DFT results

Formula & Space group & Functional & Result \\
\hline
hexagonal PtB & P6_3/mmc & vdW-DF3-opt1 & calculated Eg 0.00 eV \\
trigonal Mo2IrAl9 & P312 & PET-MAD-S 1.6 (machine-learned potential) & modulus of rigidity (Hill average) 81.77 GPa; VRH Young's modulus 202.2 GPa; elastic constant C11 217.8 GPa; elastic constant C12 90.58 GPa; elastic constant C13 65.69 GPa; elastic constant C33 274.4 GPa \\